First-principles data

At the binary-encounter-Bethe (BEB) theory on Hartree-Fock orbitals with an ωB97M-V threshold level, gaseous Ta(NtBu)Br (name: bromo(tert-butylimido)tantalum) (remark: not checked against measurements; Hartree-Fock's electronic state may differ from DFT's; a ground state's spin is unsure; spin-contaminated) shows an ionization rate constant K_iz for Maxwellian electrons at T_e = 2 eV of 1.3e-15 m³/s, an ionization rate constant K_iz for Maxwellian electrons at T_e = 3 eV of 7.1e-15 m³/s, an ionization rate constant K_iz for Maxwellian electrons at T_e = 5 eV of 3.7e-14 m³/s and an ionization rate constant K_iz for Maxwellian electrons at T_e = 10 eV of 1.7e-13 m³/s.
According to binary-encounter-Bethe (BEB) theory on Hartree-Fock orbitals with an ωB97M-V threshold, gaseous InCl2(NSi2H6) (name: dichloro(disilylamido)indium) (remark: not checked against measurements) has an ionization rate constant K_iz for Maxwellian electrons at T_e = 2 eV of 3.2e-16 m³/s, an ionization rate constant K_iz for Maxwellian electrons at T_e = 3 eV of 3.1e-15 m³/s, an ionization rate constant K_iz for Maxwellian electrons at T_e = 5 eV of 2.3e-14 m³/s and an ionization rate constant K_iz for Maxwellian electrons at T_e = 10 eV of 1.3e-13 m³/s.
At the binary-encounter-Bethe (BEB) theory on Hartree-Fock orbitals with an ωB97M-V threshold level, gaseous SiCpH2 (name: (cyclopentadienyl)dihydridosilicon) (remark: not checked against measurements) shows an ionization rate constant K_iz for Maxwellian electrons at T_e = 2 eV of 7.7e-16 m³/s, an ionization rate constant K_iz for Maxwellian electrons at T_e = 3 eV of 4.6e-15 m³/s, an ionization rate constant K_iz for Maxwellian electrons at T_e = 5 eV of 2.5e-14 m³/s and an ionization rate constant K_iz for Maxwellian electrons at T_e = 10 eV of 1.1e-13 m³/s.
At the binary-encounter-Bethe (BEB) theory on Hartree-Fock orbitals with an ωB97M-V threshold level, gaseous PtBr3 (name: platinum tribromide) (remark: not checked against measurements; Hartree-Fock's electronic state may differ from DFT's) shows an ionization rate constant K_iz for Maxwellian electrons at T_e = 2 eV of 4.1e-16 m³/s, an ionization rate constant K_iz for Maxwellian electrons at T_e = 3 eV of 3.6e-15 m³/s, an ionization rate constant K_iz for Maxwellian electrons at T_e = 5 eV of 2.4e-14 m³/s and an ionization rate constant K_iz for Maxwellian electrons at T_e = 10 eV of 1.2e-13 m³/s.
According to binary-encounter-Bethe (BEB) theory on Hartree-Fock orbitals with an ωB97M-V threshold, gaseous CH3 (name: methyl radical) (remark: not checked against measurements) has an ionization rate constant K_iz for Maxwellian electrons at T_e = 2 eV of 8e-17 m³/s, an ionization rate constant K_iz for Maxwellian electrons at T_e = 3 eV of 6.1e-16 m³/s, an ionization rate constant K_iz for Maxwellian electrons at T_e = 5 eV of 3.9e-15 m³/s and an ionization rate constant K_iz for Maxwellian electrons at T_e = 10 eV of 2.1e-14 m³/s.
At the binary-encounter-Bethe (BEB) theory on Hartree-Fock orbitals with an ωB97M-V threshold level, gaseous NbCl5(CO) (name: carbonylpentachloroniobium) (remark: not checked against measurements; Hartree-Fock's electronic state may differ from DFT's) shows an ionization rate constant K_iz for Maxwellian electrons at T_e = 2 eV of 2.4e-16 m³/s, an ionization rate constant K_iz for Maxwellian electrons at T_e = 3 eV of 2.6e-15 m³/s, an ionization rate constant K_iz for Maxwellian electrons at T_e = 5 eV of 2.2e-14 m³/s and an ionization rate constant K_iz for Maxwellian electrons at T_e = 10 eV of 1.3e-13 m³/s.
At the binary-encounter-Bethe (BEB) theory on Hartree-Fock orbitals with an ωB97M-V threshold level, gaseous In(NMe2) (name: (dimethylamido)indium) (remark: not checked against measurements) shows an ionization rate constant K_iz for Maxwellian electrons at T_e = 2 eV of 1.1e-15 m³/s, an ionization rate constant K_iz for Maxwellian electrons at T_e = 3 eV of 5.8e-15 m³/s, an ionization rate constant K_iz for Maxwellian electrons at T_e = 5 eV of 2.6e-14 m³/s and an ionization rate constant K_iz for Maxwellian electrons at T_e = 10 eV of 1.1e-13 m³/s.
At the binary-encounter-Bethe (BEB) theory on Hartree-Fock orbitals with an ωB97M-V threshold level, gaseous RhFCl (name: chlorofluororhodium) (remark: not checked against measurements; Hartree-Fock's electronic state may differ from DFT's) shows an ionization rate constant K_iz for Maxwellian electrons at T_e = 2 eV of 1.6e-16 m³/s, an ionization rate constant K_iz for Maxwellian electrons at T_e = 3 eV of 1.4e-15 m³/s, an ionization rate constant K_iz for Maxwellian electrons at T_e = 5 eV of 1e-14 m³/s and an ionization rate constant K_iz for Maxwellian electrons at T_e = 10 eV of 5.5e-14 m³/s.
According to binary-encounter-Bethe (BEB) theory on Hartree-Fock orbitals with an ωB97M-V threshold, gaseous WHF4 (name: tetrafluorohydridotungsten) (remark: not checked against measurements; Hartree-Fock's electronic state may differ from DFT's) has an ionization rate constant K_iz for Maxwellian electrons at T_e = 2 eV of 5e-17 m³/s, an ionization rate constant K_iz for Maxwellian electrons at T_e = 3 eV of 4.7e-16 m³/s, an ionization rate constant K_iz for Maxwellian electrons at T_e = 5 eV of 4.1e-15 m³/s and an ionization rate constant K_iz for Maxwellian electrons at T_e = 10 eV of 3.1e-14 m³/s.
At the binary-encounter-Bethe (BEB) theory on Hartree-Fock orbitals with an ωB97M-V threshold level, gaseous SnH3(SMe) (name: trihydrido(methanethiolato)tin) (remark: not checked against measurements) shows an ionization rate constant K_iz for Maxwellian electrons at T_e = 2 eV of 4.8e-16 m³/s, an ionization rate constant K_iz for Maxwellian electrons at T_e = 3 eV of 3.5e-15 m³/s, an ionization rate constant K_iz for Maxwellian electrons at T_e = 5 eV of 2e-14 m³/s and an ionization rate constant K_iz for Maxwellian electrons at T_e = 10 eV of 9.5e-14 m³/s.
At the binary-encounter-Bethe (BEB) theory on Hartree-Fock orbitals with an ωB97M-V threshold level, gaseous GeH(OH)2 (name: hydridodihydroxogermanium) (remark: not checked against measurements) shows an ionization rate constant K_iz for Maxwellian electrons at T_e = 2 eV of 2e-16 m³/s, an ionization rate constant K_iz for Maxwellian electrons at T_e = 3 eV of 1.4e-15 m³/s, an ionization rate constant K_iz for Maxwellian electrons at T_e = 5 eV of 8.4e-15 m³/s and an ionization rate constant K_iz for Maxwellian electrons at T_e = 10 eV of 4.4e-14 m³/s.
At the binary-encounter-Bethe (BEB) theory on Hartree-Fock orbitals with an ωB97M-V threshold level, gaseous P(tBu)Cl2 (name: (tert-butyl)dichlorophosphine) (remark: not checked against measurements) shows an ionization rate constant K_iz for Maxwellian electrons at T_e = 2 eV of 3.8e-16 m³/s, an ionization rate constant K_iz for Maxwellian electrons at T_e = 3 eV of 3.3e-15 m³/s, an ionization rate constant K_iz for Maxwellian electrons at T_e = 5 eV of 2.3e-14 m³/s and an ionization rate constant K_iz for Maxwellian electrons at T_e = 10 eV of 1.3e-13 m³/s.
At the binary-encounter-Bethe (BEB) theory on Hartree-Fock orbitals with an ωB97M-V threshold level, gaseous SOF (name: fluorooxosulfur) (remark: not checked against measurements) shows an ionization rate constant K_iz for Maxwellian electrons at T_e = 2 eV of 5.8e-17 m³/s, an ionization rate constant K_iz for Maxwellian electrons at T_e = 3 eV of 5.1e-16 m³/s, an ionization rate constant K_iz for Maxwellian electrons at T_e = 5 eV of 3.9e-15 m³/s and an ionization rate constant K_iz for Maxwellian electrons at T_e = 10 eV of 2.4e-14 m³/s.
At the binary-encounter-Bethe (BEB) theory on Hartree-Fock orbitals with an ωB97M-V threshold level, gaseous HfCl4(OH2) (name: aquatetrachlorohafnium) (remark: not checked against measurements; Hartree-Fock's electronic state may differ from DFT's) shows an ionization rate constant K_iz for Maxwellian electrons at T_e = 2 eV of 2.5e-16 m³/s, an ionization rate constant K_iz for Maxwellian electrons at T_e = 3 eV of 2.7e-15 m³/s, an ionization rate constant K_iz for Maxwellian electrons at T_e = 5 eV of 2.1e-14 m³/s and an ionization rate constant K_iz for Maxwellian electrons at T_e = 10 eV of 1.2e-13 m³/s.
At the binary-encounter-Bethe (BEB) theory on Hartree-Fock orbitals with an ωB97M-V threshold level, gaseous ZnMePh (name: methyl(phenyl)zinc) (remark: not checked against measurements) shows an ionization rate constant K_iz for Maxwellian electrons at T_e = 2 eV of 7.1e-16 m³/s, an ionization rate constant K_iz for Maxwellian electrons at T_e = 3 eV of 4.9e-15 m³/s, an ionization rate constant K_iz for Maxwellian electrons at T_e = 5 eV of 2.8e-14 m³/s and an ionization rate constant K_iz for Maxwellian electrons at T_e = 10 eV of 1.3e-13 m³/s.
According to binary-encounter-Bethe (BEB) theory on Hartree-Fock orbitals with an ωB97M-V threshold, gaseous NiI2 (name: nickel diiodide) (remark: not checked against measurements; Hartree-Fock's electronic state may differ from DFT's) has an ionization rate constant K_iz for Maxwellian electrons at T_e = 2 eV of 6.6e-16 m³/s, an ionization rate constant K_iz for Maxwellian electrons at T_e = 3 eV of 4.9e-15 m³/s, an ionization rate constant K_iz for Maxwellian electrons at T_e = 5 eV of 2.7e-14 m³/s and an ionization rate constant K_iz for Maxwellian electrons at T_e = 10 eV of 1.2e-13 m³/s.